## amorphous In-Ga-Zn oxide (In:Ga:Zn = 1:4:1), O atom (neighbours Ga at 1.87 Å (which has 4 O), Ga at 1.92 Å (4 O), Ga at 2.12 Å (5 O); 3.95 Å from the defect) at an O vacancy (charge +2; the missing O was bonded to 1 In and 2 Ga; nearest metals Ga at 2.4 Å, In at 2.5 Å, Ga at 2.9 Å, Ga at 2.9 Å and Ga at 3.3 Å)
r2SCAN meta-GGA results
remark: such values missed their lab check; a learned potential made the glass
¹⁷O QCC (C_Q): 4.49 MHz
quadrupolar asymmetry parameter ηQ: 0.72

## elementary step CCN* → CN* + C* on NbSi₂(101̄2) with Si termination
rev-vdW-DF2 results
remark: this method missed its lab check; the surface itself rearranges
reaction barrier measured from the adsorbed reactant: 1.45 eV

## aluminum-doped 4H-SiC (P6_3mc) containing 3.0×10²¹ cm⁻³ of substitutional Al_C (6.25% of that sublattice), periodic array of neutral dopants, site beside 4 Si (hexagonal), at the undoped r2SCAN lattice, site symmetry 3m, no spin-orbit coupling
TASK on r2SCAN geometries results
remark: not checked against measurements; another form is close in energy, and other methods may prefer it; the conduction band edge is ill-defined
doping-induced energy shift of the lowest sublevel of the split minority-spin conduction band minimum: -2.058 eV
share of the minority-spin CBM spectral weight carried by the lowest split level: 8 %
dopant-induced shift ΔE of the second-lowest sublevel of the minority-spin conduction-band edge: -0.507 eV
spectral weight of the second-lowest-energy component of the split conduction band minimum in the minority-spin channel: 12 %
shift on doping of the third-lowest level into which the conduction band edge splits (minority spin): -0.122 eV
spectral weight of the third-lowest level into which the conduction band edge splits (minority spin): 34 %

## Hf-doped SrTiO₃ perovskite (1 Hf replacing Ti per 4 f.u.), (001) film clamped to the lattice of SrMoO3, space group P1, pseudocubic axes a ≤ b, single domain at 0 K and fixed strain
r2SCAN+rVV10 with PBEsol's Born charges and ε∞ results
remark: this method missed its lab check; for one orientation of the dopants; the cell is polar, so this may be a frozen ferroelectric's response; omits the quantum motion that keeps real SrTiO3 non-polar
average static dielectric constant: 71.0
static dielectric constant εs normal to the film plane: 52.8
zero-frequency relative permittivity along a: 77.8
static dielectric tensor component εbb: 82.5
total (ionic + electronic) dielectric constant in the c direction: 52.8

## gaseous InBr3(C2H4), name: tribromo(ethylene)indium
ωB97X-D3(BJ) results
centre-to-ligand In–Br distance: 2.444 angstrom
centre-to-ligand In–C distance: 2.743 angstrom
Br-In-Br bond angle: 118 deg
smallest Br-In-C2H4 angle: 94 degrees
largest Br-In-C2H4 angle: 100 degrees

## CH₃C(CH₂)CH₂(ads) → CH₃C(CH)CH₂(ads) + H(ads) on ε-TaN(101̄1) (N termination)
harmonic transition-state theory on optB88-vdW//rev-vdW-DF2 results
remark: the same calculation in rev-vdW-DF2 missed its lab check on barriers
200 °C forward rate constant, log10(k/s⁻¹): 6.2
300 °C forward rate constant, log10(k/s⁻¹): 7.6
400 °C forward rate constant, log10(k/s⁻¹): 8.6
log10 of the reverse rate constant in s⁻¹ at 300 °C, per site at unit coverages: 0.3

## scission of the Si-N bond of Si(NH₂)F₂-N(SiH₃)₂ (a Si3N4 model cluster) by HF₂⁻ in aqueous solution, 3 further explicit waters, etchant at 1 mol/L, an alternative to the lowest path found, associative path
ωB97M-V/C-PCM//B3LYP-D4 results
remark: this method missed its lab check; ωB97M-V's Si-N barriers are far below those from measured etch rates
activation free energy at 25 °C (largest rise from the reactants or any earlier minimum): 71.9 kJ mol⁻¹

## ZrO₂(1̄11) (monoclinic, hydroxylated, bridging OH at 4.5 nm⁻²), surface O atom (bonded to 2 H and Zr; donating an H bond to S; 1.0 Å above the adsorbate-free surface's top heavy atom) beside reacted EtSH (split into C2H5S (on Zr) and H (on O)), coverage 0.75 per nm²
r2SCAN+rVV10 results
remark: other products may be lower
shortest O–H bond: 0.97 angstrom
O-H bond length (max): 1.00 angstrom
r(O-Zr): 2.31 angstrom
donated H-bond length (H···S): 2.14 angstrom

## pristine free-standing h-BN monolayer with one P atom on its surface, where it lands
HSE06-D3(BJ) on r2SCAN+rVV10 geometries results
total m_spin: 3 μB
calculated Γ-point band gap (72-atom sheet supercell): 3.55 eV

## Mo((CH₃)₃CN)(NH₃)* dissociation to Mo(NH₃)* + (CH₃)₃CN* on β-Mo₂N(001) (Mo/N-terminated)
RPBE//rev-vdW-DF2 results
remark: this method puts whole depositions too far uphill
surface reaction energy ΔE, each adsorbate in its own cell: 0.26 eV

## gas-phase dissociative electron attachment e⁻ + MoMe(CO)3 → MoMe(CO)2⁻ + CO
ωB97M-V//ωB97X-D3(BJ) results
remark: not checked against measurements; a ground state's spin is unsure
0 K thermochemical threshold energy: 0.02 eV

## alpha-Al2O3 (R-3c), interstitial C, in the lowest form on its migration path
HSE06 hybrid DFT results
remark: not checked against measurements
lowest principal value of the force dipole tensor at defect charge q = -2, Fermi level at the top of the valence band (positive when it dilates the crystal): 3.4 eV
second-largest principal value of the elastic dipole tensor Pij at q = -2 with the Fermi level at the valence band edge (positive sign for expansion): 33.0 eV
largest principal value of the elastic dipole tensor in charge state -2 with the Fermi level at the VBM (positive for lattice expansion): 38.2 eV

## S substituting for N at the 180° domain wall on (101̄0) in wurtzite AlN, the zigzag inversion boundary IDB*, charge +1, one defect per 93 Å² of wall
PBEsol on r2SCAN+rVV10 geometries results
remark: not checked against measurements; a deeper place may be missing; uncorrected for its images' field, which can attract the wall
defect–wall interaction energy, with attraction counted as positive: 0.071 eV

## elementary step Ru(PF₂)₂(PF₃)* + * → Ru(PF₂)₂* + PF₃* on Ru(0001)
harmonic transition-state theory on r2SCAN+rVV10//rev-vdW-DF2 results
remark: the same calculation in rev-vdW-DF2 missed its lab check on barriers; a ligand is bound by another atom than usual
200 °C forward rate constant, log10(k/s⁻¹): 7.2
300 °C forward rate constant, log10(k/s⁻¹): 8.2
400 °C forward rate constant, log10(k/s⁻¹): 8.9

## bond cleavage in adsorbed SiF₃N(CH₃)₂ yielding SiF₂N(CH₃)₂* + F* on the Mo/Si termination of tetragonal MoSi₂(110)
r2SCAN+rVV10//rev-vdW-DF2 results
remark: the same calculation in rev-vdW-DF2 missed its lab check; DFT didn't follow the whole path
reaction barrier measured from the adsorbed reactant: 0.43 eV
transition-state level on the energy profile, with the gas-phase reactant as zero: -0.42 eV

## 4H-SiC, nearest-neighbor Be_Si–Oᵢ pair, 4H polytype, charge -2, Cs symmetry, local vibrational mode: the 4th highest of 5, mostly of atoms other than the defect's O and Be, in a phonon gap
r2SCAN meta-GGA results
remark: its lab check passed, but had no case like this
vibrational frequency in the harmonic approximation: 676 cm-1
ω_harm (one ¹²C → ¹³C, 1.87 Å from defect Be): 662 cm-1